Within TASK, Rb$_{2}$SeCl$_{6}$ (Fm-3m) is found to have a hole mass (harmonic mean over directions) of 2.686 m_e.
CAsF5N2OSe2 (P2_1/c) (using the CAsF5N2OS2 cell parameters) was studied in r2SCAN+D3(BJ) (remark: doubtful), where its hole mass (harmonic mean over directions) equals 4.733 m_e.
Within PBEsol+D3(BJ), LaSO (Cmce) (-3.6% biaxial strain in the (010) plane) (remark: doubtful) is found to have a hole mass (harmonic mean over directions) of 1.057 m_e.
C$_{12}$H$_{6}$Te$_{6}$ (C2/c) was studied in r2SCAN+D3(BJ), where its hole mass (harmonic mean over directions) equals 0.904 m_e.
Within rev-vdW-DF2, B2Cl3I3 (P-6) (remark: doubtful) is found to have a hole mass (harmonic mean over directions) of 1.833 m_e.
Within PBEsol, Be2Mg3Se2Te3 (R3m) (+1% biaxial strain in the (0001) plane) is found to have a hole mass (harmonic mean over directions) of 0.448 m_e, an energy relative to the unstrained cell of 1.278 meV/atom and a mean in-plane stress, positive in tension of 0.806 GPa.
Within r2SCAN, Ag$_{2}$TaPO$_{6}$ (C2/m) (remark: doubtful) is found to have a hole mass (harmonic mean over directions) of 8.753 m_e.
Sn$_{3}$O$_{4}$ (P2$_{1}$/c) (-0.75% uniaxial strain along [001]) was studied in rev-vdW-DF2, where its hole mass (harmonic mean over directions) equals 2.943 m_e, its energy relative to the unstrained cell equals 0.246 meV/atom and its uniaxial stress, positive in tension equals -0.558 GPa.